{"formula": "Zn2BaSb2", "sg": "Pnma, No. 62", "xc": "r2SCAN+rVV10", "rms displacement of Ba along the a axis at 298 K [Å]": 0.137, "Ba rms displacement from equilibrium along b, ⟨u_b²⟩^(1/2), at 298 K [Å]": 0.111, "root mean square atomic displacement (Ba, ∥ c, 298 K) [Å]": 0.114, "rms displacement of Zn along the a axis at 298 K [Å]": 0.127, "Zn rms displacement from equilibrium along b, ⟨u_b²⟩^(1/2), at 298 K [Å]": 0.123, "root mean square atomic displacement (Zn, ∥ c, 298 K) [Å]": 0.120}